Calculated properties

wurtzite gallium nitride, Li–H defect pair (Li_Ga–H_i), charge 0, spin 1/2, about Cs symmetry, nucleus: Ga with 4 N at 1.94 to 1.95 Å, 4.76 Å from the atom with the most spin, mean of 2 alike / HSE06 (remark: the isotropic part lacks core polarization) / A_iso(⁶⁹Ga) -5.00 MHz / ⁶⁹Ga anisotropic hyperfine parameter b (A∥ = a + 2b) 2.17 MHz